bare β-Ga2O3(010), surface Ga atom (bonded to 3 O, and to N of the adsorbate; level with the adsorbate-free surface's top heavy atom; Ga-O 1.82 to 1.95 Å, Ga-adsorbate N 2.01 Å) beside reacted SiMe2(NMe2)2 (split into C4H12NSi (on Ga and O) and C2H6N (on Ga)), coverage 0.73 per nm² | HSE06 ΔSCF on r2SCAN+rVV10 geometries (remark: its lab check passed, but had no case like this; the surface is metastable, as it has a lower form; its calibration, in a metal, may not carry over; other products may be lower) | Ga 2p3/2 BE (vs. E_vac of the adsorbate-free surface, one-point calibration to experiment) 1123.89 eV
cubic copper (space group Fm3̄m), cleavage along a (100) plane doped with Mg at Cu sites, Mg coverage 3.92 atoms nm⁻² or 1 per 4 primitive 1×1 cells, no net cell charge, cleavage through a 1.79 Å interlayer gap, Mg on the relaxed free surface after separation | r²SCAN | q_Bader(Mg) 1.40 e | minimum Mg-Cu distance 2.577 Å | height h_Mg above the highest host surface atom 0.43 Å
an As dangling bond (backed by two Ga and one In) with added Cl near the interface of Al2O3 on In0.5Ga0.5As(110), 0.6 Å into the In0.5Ga0.5As from interface 1, the upper (110) face of In0.5Ga0.5As against Al2O3 | r²SCAN (remark: one site in one model; the defect moves or rebonds away from this site; the site was built around H, so may be tight; a lower structure may be missing; the passivant doesn't stay bonded at the defect; its depth differs with its charge; not checked against measurements) | E_b(Cl) at constant q = -1 (vs. free Cl atom, E_b > 0 means bound) 2.37 eV | binding energy with respect to free atomic chlorine for a mid-gap Fermi level in In₀.₅Ga₀.₅As (positive means favourable) 2.39 eV | Cl binding energy relative to the gas-phase atom (positive when bound, electron chemical potential at the In₀.₅Ga₀.₅As CBM) 2.49 eV
cyclo[CH(SiH2)CHCHCHCH] adsorbed on Si-terminated HfSi(210) (axes b < c < a) | rev-vdW-DF2 (remark: this method missed its lab check) | E_f [SiH₄(g)/CH₄(g)/H₂(g) reference] 4.39 eV
antipolar orthorhombic (Pbca) Hf₀.₅Zr₀.₅O₂ doped with 6.25 cat.% Lu, charge-compensated by oxygen vacancies on 1.56% of the O sites, in-plane cell vectors of the polar phase's (001) plane scaled by +2% biaxial strain, own orientation of lowest energy, one special quasi-random Hf₁₅Zr₁₅Lu₂O₆₃ cell | GGA-PBEsol (remark: not checked against measurements) | energy relative to the polar o-phase (Pca2_1) film -20.7 meV per formula unit
amorphous ternary oxide containing indium and zinc in a mole ratio of 5 to 1, In atom (with a share of the trapped electrons; neighbours O at 2.15, 2.19, 2.25, 2.29 and 2.37 Å; nearest metal Zn at 2.88 Å; 2.88 Å from the defect) at interstitial H (charge -1; as a hydroxyl; nearest metals Zn at 2.5 Å, In at 2.7 Å, In at 2.9 Å, In at 2.9 Å and In at 3.1 Å) | r²SCAN (remark: such values missed their lab check, which had only other elements; a learned potential made the glass; it may ionize in a larger cell; metals trap two of the electrons, and in HSE06 such forms are almost never as stable as charge +1; includes a lasting rearrangement of the glass) | C_Q(¹¹⁵In) -160 MHz | quadrupolar asymmetry parameter η_Q 0.50
reaction Ru(hfac)2(CO)2* → Ru(hfac)(CO)2* + hfac* on Ru(0001) precovered with 3.8 NH per nm², 1.59 nm² cell, hfac: hexafluoroacetylacetonate | harmonic transition-state theory on RPBE//rev-vdW-DF2 (remark: DFT didn't follow the whole path; may be too fast, as any rise to the separated fragments isn't counted; the reactant is unbound in this method, so this means little) | log10(k_1/s⁻¹), forward step, T = 200 °C 6.6 | log10(k_1/s⁻¹), forward step, T = 300 °C 7.9 | log10(k_1/s⁻¹), forward step, T = 400 °C 8.8
non-crystalline InGaZnO₄ formed by cooling at 270 kelvin per picosecond, O atom (bonded to 3 In and 1 Ga; 3.03 Å from the defect) at an O vacancy with one H 4.0 Å away (charge -1; as H on metal; the missing O was bonded to 2 In and 1 Ga; the metals nearest to the vacant site are Zn at 1.7 Å, In at 2.0 Å, In at 2.5 Å, Zn at 3.0 Å and Ga at 3.5 Å) | LAK on r2SCAN geometries (remark: such values missed their lab check; a learned potential made the glass; it may ionize in a larger cell; metals trap two of the electrons, and in HSE06 such forms are almost never as stable as charge +1) | ¹⁷O QCC (C_Q) -2.31 MHz
(110) ZnF₂ surface, reaction Zn(THF)* + 2 F* → Zn vacancy + ZnF2(THF)(g) at a top Zn atom (originally bonded to 5 F), 1.65 nm² surface cell | RPBE//r2SCAN+rVV10 (remark: not checked against measurements) | energy change on desorption of the etch product 1.79 eV
aqueous-phase scission of the silicon–oxygen bond in SiF₃-OSi(OH)₃ (a molecular model for SiO₂) by the OH⁻ ion, 1 additional explicit water molecule(s), etchant 1 mol/L, associative pathway | r2SCAN-D4/SMD//B3LYP-D4 (remark: this method missed its lab check; with so few waters the separated reactants lie too high, so the etchant seems too reactive) | ΔG of the reactant complex vs. separated reactants (25 °C) -46.1 kJ/mol | Gibbs energy of activation for TS1 measured from the separated reactants (Si-O formation and H transfer, 25 °C) -38.8 kJ/mol | relative Gibbs energy of intermediate 1 (adduct, 25 °C, separated reactants = 0) -113.3 kJ/mol | ΔG‡(TS2) with respect to the separated reactants for Si–O bond formation at 25 °C -80.0 kJ/mol | ΔG(separated reactants → adduct Int2) at 25 °C -79.6 kJ/mol | Gibbs free energy of TS3 (Si-O bond cleavage and H transfer) relative to the separated reactants at 25 °C -31.5 kJ/mol
dissociation step *CH₃OH → *CH₃ + *OH on O/Mo(110) with 8.0 O atoms per nm² already on the surface, surface cell area 1.12 nm² | harmonic transition-state theory on optB88-vdW//rev-vdW-DF2 (remark: the same calculation in rev-vdW-DF2 missed its lab check on clean surfaces' barriers) | log10(k_1/s⁻¹), forward step, T = 200 °C 3.0 | log10(k_1/s⁻¹), forward step, T = 300 °C 4.9 | log10(k_1/s⁻¹), forward step, T = 400 °C 6.3 | base-10 logarithm of the per-site reverse rate constant in s⁻¹ at 300 °C and unit coverages -5.7
gas-phase formation of SiF₃OOH and HF from SiF₄ and H₂O₂ by protonolysis | ωB97M-V//ωB97X-D3(BJ) | heat of reaction ΔH at 298 K 50.9 kJ/mol | Δ_rG(100 °C, 1 bar) 49.5 kJ/mol | Δ_rG(200 °C, 1 bar) 49.0 kJ/mol | Δ_rG(300 °C, 1 bar) 48.3 kJ/mol | Δ_rG(400 °C, 1 bar) 47.4 kJ/mol
In atom adsorbed on the surface of a freestanding 1T-ZrS₂ monolayer | HSE (remark: a shallow level, mostly set by the cell's size; depends on the cell's size; such values missed their lab check) | (+/0) defect level above the top of the valence band 1.80 eV | (+/0) defect level below the bottom of the conduction band 0.25 eV | position of the +1/0 defect transition level relative to E_vac -5.31 eV
tetragonal MgZnSe₂ (space group P4̄m2), vanadium atom occupying a zinc lattice site, ordered phase of the alloy | HSE (remark: this method missed its lab check on levels) | FWHM at 300 K of the luminescence from hole capture by a centre of charge 0 0.38 eV
amorphous ternary oxide containing indium and gallium in a mole ratio of 1 to 2, Ga atom (bonded to 4 O at 1.81 to 1.89 Å), sample 4, generated by quenching, no defect introduced | r2SCAN with semicore states (remark: such values missed their lab check; a learned potential made the glass) | nuclear quadrupole coupling constant C_Q of ⁷¹Ga -13.2 MHz
aluminum nitride, (Hᵢ–Hf_Al) defect complex, charge -1, C1 symmetry, local vibrational mode: the 3rd highest of 3 | r²SCAN | fraction of the mode's kinetic energy localized on the defect's H atom 0.94 | tilt of the defect H atom's oscillation direction away from the c-axis 10 degrees